{"compound": "a-AsTeS (atomic ratio As:Te:S = 13:56:31)", "method": "r2SCAN+rVV10", "remark": "a learned potential made the glass; this method failed its lab check; its conductivities tend to be low", "thermal conductivity (Allen-Feldman, 100 K) [W m-1 K-1]": 0.130, "thermal conductivity (Allen-Feldman, 150 K) [W m-1 K-1]": 0.136, "thermal conductivity (Allen-Feldman, 200 K) [W m-1 K-1]": 0.138, "thermal conductivity (Allen-Feldman, 250 K) [W m-1 K-1]": 0.139, "thermal conductivity (Allen-Feldman, 400 K) [W m-1 K-1]": 0.141, "thermal conductivity (Allen-Feldman, 500 K) [W m-1 K-1]": 0.141}
{"compound": "amorphous Hf46Al38Si16 oxide", "method": "r2SCAN+rVV10", "remark": "a learned potential made the glass; this method failed its lab check; its conductivities tend to be low", "thermal conductivity (Allen-Feldman, 100 K) [W m-1 K-1]": 0.360, "thermal conductivity (Allen-Feldman, 150 K) [W m-1 K-1]": 0.527, "thermal conductivity (Allen-Feldman, 200 K) [W m-1 K-1]": 0.658, "thermal conductivity (Allen-Feldman, 250 K) [W m-1 K-1]": 0.756, "thermal conductivity (Allen-Feldman, 400 K) [W m-1 K-1]": 0.922, "thermal conductivity (Allen-Feldman, 500 K) [W m-1 K-1]": 0.976}
{"compound": "a-SbTeSe (atomic ratio Sb:Te:Se = 40:28:32)", "method": "r2SCAN+rVV10", "remark": "a learned potential made the glass; this method failed its lab check; its conductivities tend to be low", "thermal conductivity (Allen-Feldman, 600 K) [W m-1 K-1]": 0.168}
{"compound": "a-GeTeSeS (atomic ratio Ge:Te:Se:S = 32:18:12:38)", "method": "r2SCAN+rVV10", "remark": "a learned potential made the glass; this method failed its lab check; its conductivities tend to be low", "thermal conductivity (Allen-Feldman, 600 K) [W m-1 K-1]": 0.154}
{"compound": "a-GeAsSe (atomic ratio Ge:As:Se = 23:9:68)", "method": "r2SCAN+rVV10", "remark": "a learned potential made the glass; this method failed its lab check; its conductivities tend to be low", "thermal conductivity (Allen-Feldman, 100 K) [W m-1 K-1]": 0.127, "thermal conductivity (Allen-Feldman, 150 K) [W m-1 K-1]": 0.136, "thermal conductivity (Allen-Feldman, 200 K) [W m-1 K-1]": 0.140, "thermal conductivity (Allen-Feldman, 250 K) [W m-1 K-1]": 0.142, "thermal conductivity (Allen-Feldman, 400 K) [W m-1 K-1]": 0.145, "thermal conductivity (Allen-Feldman, 500 K) [W m-1 K-1]": 0.145}
{"compound": "a-Hf21.4Si13.1O58.3N7.2", "method": "r2SCAN+rVV10", "remark": "a learned potential made the glass; this method failed its lab check; its conductivities tend to be low", "thermal conductivity (Allen-Feldman, 600 K) [W m-1 K-1]": 0.810}
{"compound": "a-SiAsTeSe (atomic ratio Si:As:Te:Se = 8:48:18:26)", "method": "r2SCAN+rVV10", "remark": "a learned potential made the glass; this method failed its lab check; its conductivities tend to be low", "thermal conductivity (Allen-Feldman, 600 K) [W m-1 K-1]": 0.133}
{"compound": "amorphous Hf67Al33 oxide", "method": "r2SCAN+rVV10", "remark": "a learned potential made the glass; this method failed its lab check; its conductivities tend to be low", "thermal conductivity (Allen-Feldman, 100 K) [W m-1 K-1]": 0.381, "thermal conductivity (Allen-Feldman, 150 K) [W m-1 K-1]": 0.545, "thermal conductivity (Allen-Feldman, 200 K) [W m-1 K-1]": 0.677, "thermal conductivity (Allen-Feldman, 250 K) [W m-1 K-1]": 0.776, "thermal conductivity (Allen-Feldman, 400 K) [W m-1 K-1]": 0.942, "thermal conductivity (Allen-Feldman, 500 K) [W m-1 K-1]": 0.996}
{"compound": "a-Hf28.2Sc7.3Al4.8O29.8N29.8", "method": "r2SCAN+rVV10", "remark": "a learned potential made the glass; this method failed its lab check; its conductivities tend to be low", "thermal conductivity (Allen-Feldman, 600 K) [W m-1 K-1]": 0.958}
{"compound": "amorphous As37S39Se24", "method": "r2SCAN+rVV10", "remark": "a learned potential made the glass; this method failed its lab check; its conductivities tend to be low", "thermal conductivity (Allen-Feldman, 600 K) [W m-1 K-1]": 0.160}
{"compound": "a-Zr26.5Zn10.3O63.2", "method": "r2SCAN+rVV10", "remark": "a learned potential made the glass; this method failed its lab check; its conductivities tend to be low", "thermal conductivity (Allen-Feldman, 600 K) [W m-1 K-1]": 1.16}
{"compound": "a-Sn24Si9.3O66.7", "method": "r2SCAN+rVV10", "remark": "a learned potential made the glass; this method failed its lab check; its conductivities tend to be low", "thermal conductivity (Allen-Feldman, 600 K) [W m-1 K-1]": 0.706}